Calculated properties

When ZrTi₂Ga₅ (I4/mmm, tetragonal) is calculated with DFT (r2SCAN), the heat of formation is -0.54 eV per atom. When Mn7ZnN2 (P4/mmm) is calculated with r2SCAN+rVV10, the heat of formation is -0.39 eV per atom. We ran r2SCAN+rVV10 on As₄Te₃Se₃ (Cm, monoclinic) and found that its heat of formation is -0.06 eV per atom. When TiGa₁₅Bi₈P₈ (C2, monoclinic) is calculated with r2SCAN+rVV10, the heat of formation is -0.18 eV per atom. We ran DFT (r2SCAN) on Sr₂YNiPO₃ (P4/nmm, tetragonal) and found that its heat of formation is -2.49 eV per atom. We ran DFT (r2SCAN) on Ca₃Mg₂Ni₁₃ (R-3m, rhombohedral) and found that its heat of formation is -0.11 eV per atom. When LiTi4N5 (C2/m) is calculated with DFT (r2SCAN), the heat of formation is -1.78 eV per atom. We ran r2SCAN+D4 on BSe (R-3m) and found that its heat of formation is -0.23 eV per atom.